Al3PSb2 (#119)
functional: HSE
calculated minimum direct band gap: 1.475 eV

ordered Sn0.125Ge0.25Si0.625 (#111), +1% uniaxial strain along [001]
functional: SG4
strain energy per atom: 0.587 meV/atom
σ_uniaxial (tensile > 0): 0.885 GPa

Sr2MnO3 (Immm)
functional: GGA-PBEsol
remark: without LO-TO splitting
ω_max(Γ): 545 cm-1

Ag7Cu (Fm-3m)
functional: MACE-MPA-0 (machine-learned potential)
longitudinal sound velocity vl (polycrystalline): 3.557 km/s
polycrystalline shear wave velocity: 1.688 km/s
Debye temperature from elastic wave velocities: 218.3 K